First-principles data

MnFeAl (space group I4mm, No. 107) was studied in r²SCAN, where its product of resistivity and electron mean free path along the least favourable axis equals 11.4 ×10⁻¹⁶ Ω m² and its degree of transport spin polarisation equals 74 %. ZrNi₄Ge₂ (space group P4₂/mnm, No. 136) was studied in r²SCAN, where its product of resistivity and electron mean free path along the least favourable axis equals 15.6 ×10⁻¹⁶ Ω m². Within r²SCAN, HfFe₂Si₂ (space group I4/mmm, No. 139) is found to have a product of resistivity and electron mean free path along the least favourable axis of 28.9 ×10⁻¹⁶ Ω m². Within r²SCAN, La₂Ni₃Ga (space group Fmmm, No. 69) is found to have a product of resistivity and electron mean free path along the least favourable axis of 18.8 ×10⁻¹⁶ Ω m². Within r²SCAN, MnCoP2 (space group Pmc21) is found to have a product of resistivity and electron mean free path along the least favourable axis of 71.8 ×10⁻¹⁶ Ω m². ZnAuO₂ (space group R3̄m, No. 166) was studied in r²SCAN, where its product of resistivity and electron mean free path along the least favourable axis equals 10.1 ×10⁻¹⁶ Ω m². Ca₃Pt₈Au (space group R3m, No. 160) was studied in r²SCAN, where its product of resistivity and electron mean free path along the least favourable axis equals 14.2 ×10⁻¹⁶ Ω m². LaCu₄ (space group I4/mmm, No. 139) was studied in r²SCAN, where its product of resistivity and electron mean free path along the least favourable axis equals 11.5 ×10⁻¹⁶ Ω m². Zr9W4B (space group P63/mmc) was studied in r²SCAN, where its product of resistivity and electron mean free path along the least favourable axis equals 40.3 ×10⁻¹⁶ Ω m². Within r²SCAN, Sc₅PdAu₄ (space group P4/mmm, No. 123) is found to have a product of resistivity and electron mean free path along the least favourable axis of 13.1 ×10⁻¹⁶ Ω m². Within r2SCAN+U, CaCr₃(BO₃)₄ (space group R32, No. 155) is found to have a product of resistivity and electron mean free path along the least favourable axis of 98.2 ×10⁻¹⁶ Ω m² and a degree of transport spin polarisation of 100 %. Within r²SCAN, Co₂ZnGa (space group I4/mmm, No. 139) is found to have a product of resistivity and electron mean free path along the least favourable axis of 16.2 ×10⁻¹⁶ Ω m². Ti2MnPd9 (space group P4/mmm) was studied in r²SCAN, where its product of resistivity and electron mean free path along the least favourable axis equals 28.5 ×10⁻¹⁶ Ω m² and its degree of transport spin polarisation equals 12 %. Ti₅Si₂C₃ MAX phase was studied in r²SCAN, where its product of resistivity and electron mean free path along the least favourable axis equals 45.3 ×10⁻¹⁶ Ω m². Within r²SCAN, Ir₄Cu₂B₃ (space group Amm2, No. 38) is found to have a product of resistivity and electron mean free path along the least favourable axis of 38.5 ×10⁻¹⁶ Ω m². Within r²SCAN, TiNi₃Zn₂ (space group P3̄m1, No. 164) is found to have a product of resistivity and electron mean free path along the least favourable axis of 26.7 ×10⁻¹⁶ Ω m² and a degree of transport spin polarisation of -8 %. Mn3FePt12 (space group P4/mmm) was studied in r²SCAN, where its product of resistivity and electron mean free path along the least favourable axis equals 10.9 ×10⁻¹⁶ Ω m² and its degree of transport spin polarisation equals 25 %. Within r²SCAN, ScPd₆Al (space group P4/mmm, No. 123) is found to have a product of resistivity and electron mean free path along the least favourable axis of 12.8 ×10⁻¹⁶ Ω m². Within r2SCAN+rVV10, Sr₆RhSb₂ (space group P6̄2m, No. 189) is found to have a product of resistivity and electron mean free path along the least favourable axis of 190 ×10⁻¹⁶ Ω m². Within r²SCAN, Ba2PtIn7 (space group P-4m2) is found to have a product of resistivity and electron mean free path along the least favourable axis of 42.8 ×10⁻¹⁶ Ω m². Within r²SCAN, Sc₄MgPd₅ (space group P4/mmm, No. 123) is found to have a product of resistivity and electron mean free path along the least favourable axis of 12.8 ×10⁻¹⁶ Ω m². Sr3Pd2Sb4 (space group C2/m) was studied in r2SCAN+rVV10, where its product of resistivity and electron mean free path along the least favourable axis equals 99.1 ×10⁻¹⁶ Ω m². La₅RuAg (space group C2/c, No. 15) was studied in r²SCAN, where its product of resistivity and electron mean free path along the least favourable axis equals 44.4 ×10⁻¹⁶ Ω m². Y₂Zr₂N₃ (space group C2/m, No. 12) was studied in r²SCAN, where its product of resistivity and electron mean free path along the least favourable axis equals 32.5 ×10⁻¹⁶ Ω m². Within r2SCAN+rVV10, Ca₂YMgTe₄ (space group P2/m, No. 10) is found to have a product of resistivity and electron mean free path along the least favourable axis of 45.7 ×10⁻¹⁶ Ω m². HfAg2Zn9 (space group R-3m) was studied in r²SCAN, where its product of resistivity and electron mean free path along the least favourable axis equals 26.1 ×10⁻¹⁶ Ω m². Mg₄AuGa₃ (space group P4/mmm, No. 123) was studied in r²SCAN, where its product of resistivity and electron mean free path along the least favourable axis equals 9.05 ×10⁻¹⁶ Ω m². Within r²SCAN, Pd5Cu2Au (space group I4/mmm) is found to have a product of resistivity and electron mean free path along the least favourable axis of 8.84 ×10⁻¹⁶ Ω m². Within r²SCAN, Sr₂ScRh₄As₃ (space group P4̄m2, No. 115) is found to have a product of resistivity and electron mean free path along the least favourable axis of 27.9 ×10⁻¹⁶ Ω m². Within r²SCAN, La2RhIr3As4 (space group P-4m2) is found to have a product of resistivity and electron mean free path along the least favourable axis of 38.6 ×10⁻¹⁶ Ω m² and a degree of transport spin polarisation of 2 %. Sc3Pd4 (space group R-3) was studied in r²SCAN, where its product of resistivity and electron mean free path along the least favourable axis equals 20.9 ×10⁻¹⁶ Ω m². Within r²SCAN, Na₃Hg₂F₈ (space group C2/m, No. 12) is found to have a product of resistivity and electron mean free path along the least favourable axis of 498 ×10⁻¹⁶ Ω m² and a degree of transport spin polarisation of -100 %.